| Compound | Symmetry | Case | Functional | Remark | Result | experiment |
|---|---|---|---|---|---|---|
| Al4AsPSb2 | Pm | at 1.5 GPa | MS2 | - | calculated VBM–CBM gap 0.96 eV | - |
| Sn6SSe2Te3 | C2/m | +2% biaxial strain in the (001) plane | GGA-PBEsol | - | maximum first-shell Se–neighbour separation r_max 3.005 Å; out-of-plane strain normal to (001) -2.254 % | - |
| MgInAlO4 | R3m | - | WC | - | calculated smallest valence-to-conduction band gap at the same k-point 2.746 eV | - |
| Ta3Te2 | Aem2 | - | MACE-MPA-0 (machine-learned potential) | without LO-TO splitting | top zone-centre optical mode 197 cm-1 | - |
| Pb2SbVO6 | Amm2 | +1.5% biaxial strain in the (100) plane | PET-MAD-S 1.6 (machine-learned potential) | - | E_strain 1.623 meV atom⁻¹; average in-plane stress (tensile positive) 0.977 GPa | - |
| LaYO2F2 | R3m | - | GGA-PBEsol | - | V/N 14.2 Å³ per atom | - |
| SrMgOS | R3m | at 4 GPa | GGA-PBE | - | lattice parameter a 3.645 Å; lattice parameter c 17.85 Å; calculated density 3.880 g/cm3; nearest-neighbor distance averaged over all atoms 2.477 Å | - |
| Zr2FeNi3 | R-3m | - | GGA-PBEsol | - | E_form -0.37 eV atom⁻¹ | - |
| Sn2GeSiO8 | Pm | +1.5% biaxial strain in the (001) plane | GW (G₀W₀@PBE) | - | calculated smallest valence-to-conduction band gap at the same k-point 2.559 eV | - |
| Hf3N4 | I-43d | - | PET-OMat-S (machine-learned potential) | - | V/N 15.5 Å³ per atom | - |
| spinel Sn3N4 | Fd-3m | - | GGA-PBEsol | doubtful | compression modulus 177 GPa | bulk modulus = 149 GPa (γ, spinel, equation of state) |
| Al2PBr | R-3m | at 2 GPa | DFT-LDA | - | V/N 19.0 Å³ per atom | - |